DFT results

third intermediate in the aqueous oxidation of the Cd-Te bond of Cd(OH)(H2O)2-TeH (a cluster model of CdTe) by H2O2, 3 further explicit waters, etchant at 1 mol/L, multistep oxidation; at this point: with the bond whole and a new group other than water on the metal after the oxidant has split
functional: ωB97M-V/SMD//B3LYP-D4
Cd-Te Wiberg bond order (bond to the leaving group): 0.41
intrinsic atomic orbital charge on the central Cd: 1.43 e
intrinsic atomic orbital charge on the leaving Te: 0.61 e